compound & method & remark & result \\
\hline
orthorhombic TiP$_2$S$_6$(100)/orthorhombic ZnGeN$_2$(010) interface & r²SCAN+rVV10 & - & work of separation 0.650 J/m²; shortest distance across 1.64 Å; interface dipole -0.250 eV \\
Rh(001) on BaWO4(101) (scheelite structure) & r²SCAN+rVV10 & this method failed a lab check: a work of adhesion's change between two substrates & work of separation 0.720 J/m²; work of adhesion (at most twice the metal's surface energy) 0.722 J/m²; contact angle 140 degrees \\
tetragonal MnIr(112)/monoclinic Lu$_2$WO$_6$(001) interface & r²SCAN+rVV10 & this method failed a lab check: work of separation & work of separation 2.04 J/m² \\
Fm-3m SrO(100) on R-3 ZnTiO3(0001) & r²SCAN+rVV10 & - & work of separation 1.22 J/m²; shortest distance across 1.91 Å; interface dipole -0.808 eV \\
Pm-3m HoMg(110) on Cc Cu2GeS3(010) & r²SCAN+rVV10 & this method failed a lab check: work of separation & work of separation 2.71 J/m² \\
tetragonal NbP(101)/orthorhombic Ag$_2$SO$_4$(011) interface & r²SCAN+rVV10 & this method failed a lab check: work of separation & work of separation 1.75 J/m² \\
P63/mmc VP(10-10) on Pmmn TaNi3(010) & r²SCAN+rVV10 & - & work of separation 4.61 J/m²; shortest distance across 2.31 Å; contact potential 0.464 eV \\
fcc Ag(111)/orthorhombic ZrGe$_2$(021) interface & r²SCAN+rVV10 & - & work of separation 1.82 J/m²; shortest distance across 2.50 Å; contact potential -0.178 eV \\
P4/mcc TaTe4(100) on Pn-3m SiC2N4(100) & r²SCAN+rVV10 & this method failed a lab check: work of separation & work of separation 0.530 J/m² \\
hexagonal WB$_2$(0001)/orthorhombic MgSiN$_2$(120) interface, fit 2 & r²SCAN+rVV10 & this method failed a lab check: work of separation & work of separation 3.38 J/m² \\
fcc Ag(111)/trigonal BaMg$_2$Bi$_2$(0001) interface & r²SCAN+rVV10 & this method failed a lab check: work of separation & work of separation 1.23 J/m² \\
cubic SrTiO$_3$(100)/tetragonal Bi$_2$OS$_2$(001) interface & r²SCAN+rVV10 & - & work of separation 1.22 J/m²; shortest distance across 2.61 Å; interface dipole -0.247 eV \\
tetragonal AgAlS$_2$(101)/tetragonal BaHfN$_2$(001) interface & r²SCAN+rVV10 & - & work of separation 0.991 J/m²; shortest distance across 2.05 Å; interface dipole 2.35 eV \\
rhombohedral RbLaO$_2$(0001)/cubic BAs(110) interface & r²SCAN+rVV10 & - & work of separation 0.339 J/m²; shortest distance across 3.51 Å; interface dipole -3.08 eV \\
hexagonal Re(0001)/rhombohedral Bi$_2$Te$_3$(0001) interface & r²SCAN+rVV10 & this method failed a lab check: work of separation & work of separation 2.04 J/m² \\
C15 NdPt$_2$(100)/TiO$_2$(112) (I4$_1$/amd) interface & r²SCAN+rVV10 & this method failed a lab check: work of separation & work of separation 1.91 J/m² \\